Task: estimate the r2SCAN result for hexagonal NbReSi in P-62m, hexagonal.
Answer: formation energy -0.56 eV/atom

Task: estimate the r2SCAN+rVV10 result for Sn3O2I2 in Pnma.
Answer: formation energy -1.01 eV/atom

Task: estimate the PBEsol result for orthorhombic HfVSi in Pnma, orthorhombic.
Answer: formation energy -0.76 eV/atom

Task: estimate the r2SCAN result for monoclinic Hf3ZrN2 in C2/m, monoclinic.
Answer: formation energy -1.36 eV/atom

Task: estimate the r2SCAN+rVV10 result for Sr4AcAsSe4 in I4/m.
Answer: formation energy -2.23 eV/atom

Task: estimate the r2SCAN result for cubic Sm3Os4Ge13 in Pm-3n, cubic.
Answer: formation energy -0.33 eV/atom

Q: What does r2SCAN+rVV10 give for triclinic Y4C4Te in P-1, triclinic?
A: The formation energy is -0.66 eV/atom.

Task: estimate the r2SCAN result for Ru9Rh6PdAu8 in P31m.
Answer: formation energy 0.04 eV/atom

Task: estimate the r2SCAN result for monoclinic Cs6SnO in C2/m, monoclinic.
Answer: formation energy -0.50 eV/atom

Task: estimate the r2SCAN+D4 result for trigonal Bi2Te3 in P-31c, trigonal.
Answer: formation energy -0.26 eV/atom
In the lab, Bi2Te3 (R-3m) shows a formation enthalpy of -78.24 kJ/mol (298 K).

Task: estimate the r2SCAN result for orthorhombic AlV2O4 in Pmma, orthorhombic.
Answer: formation energy -2.80 eV/atom

Q: What does r2SCAN+rVV10 give for tetragonal BaHgTe2 in I4/mcm, tetragonal?
A: The formation energy is -1.12 eV/atom.

Q: What does r2SCAN give for Sc4Zr2Nb4GeC8 in P2/m?
A: The formation energy is -0.78 eV/atom.

Task: estimate the r2SCAN result for trigonal Nb3GaSi5 in P3_121, trigonal.
Answer: formation energy -0.49 eV/atom

Task: estimate the HSE06 result for HgZn2O3 in Fdd2.
Answer: formation energy -1.04 eV/atom

Task: estimate the r2SCAN result for triclinic CrTi23O48 in P1, triclinic.
Answer: formation energy -3.27 eV/atom

Task: estimate the r2SCAN result for tetragonal Ti4Bi3O2 in P4/mmm, tetragonal (without spin polarization).
Answer: formation energy -1.25 eV/atom

Q: What does r2SCAN give for RbKNaTlF6 in P21/c?
A: The formation energy is -2.64 eV/atom.

Q: What does r2SCAN+rVV10 give for tetragonal TlTaO3 in P4mm, tetragonal?
A: The formation energy is -2.44 eV/atom.

Task: estimate the r2SCAN result for tetragonal LiBaMgRuSi in P4/nmm, tetragonal.
Answer: formation energy -0.34 eV/atom

Task: estimate the r2SCAN result for monoclinic Nb2Mo4C5 in C2/m, monoclinic.
Answer: formation energy -0.23 eV/atom

Q: What does r2SCAN give for tetragonal PbSn3O8 in P-42_1m, tetragonal?
A: The formation energy is -1.63 eV/atom.

Q: What does r2SCAN give for hexagonal Ti2Cr2AlC3 in P6_3/mmc, hexagonal?
A: The formation energy is -0.57 eV/atom.

Q: What does r2SCAN give for monoclinic Cu3GaAl8O15 in Cm, monoclinic?
A: The formation energy is -2.70 eV/atom.